DFT results

[DFT (LDA)] monoclinic Sr4O2IBr3 (Cm) (remark: doubtful): hole conductivity effective mass (directional harmonic mean) = 1.236 m_0
[r²SCAN+D4] orthorhombic K3AgCl4 (Cmmm) (remark: doubtful): hole conductivity effective mass (directional harmonic mean) = 4.500 m_0
[DFT-r2SCAN] tetragonal ScNbO4 (scandium niobate) (I4_1/amd): hole conductivity effective mass (directional harmonic mean) = 1.388 m_0
[DFT-PBEsol] KAlS3 (Cmc21): hole conductivity effective mass (directional harmonic mean) = 0.373 m_0